DFT results

| crystal | space group | system | method | result |
|---|---|---|---|---|
| orthorhombic Ga3In3As4Sb2 | No. 25 | - | DFT-HSE06 | calculated max. energy gap near E_F 0.242 eV; calculated HOMO-LUMO gap 0.242 eV |
| NaVO2F2 | P21 | Ti substituting for V, 1 in 4 | DFT-HSE06 | calculated max. energy gap near E_F 3.176 eV; calculated HOMO-LUMO gap 3.176 eV; net spin magnetic moment per cell 1 μ_B; largest atomic spin magnetic moment 0.815 μ_B |
| tetragonal BiBa2KO | No. 123 | neutral Bi vacancy (VBi), simulation box of 40 atoms | DFT-HSE06 | calculated max. energy gap near E_F 0.431 eV; calculated HOMO-LUMO gap 0.000 eV |
| Na2CdSnS4 | I-4 | Li substituting for Na (site 2 of 2), 1 in 8 | DFT-HSE06 | calculated max. energy gap near E_F 3.083 eV; calculated HOMO-LUMO gap 3.083 eV |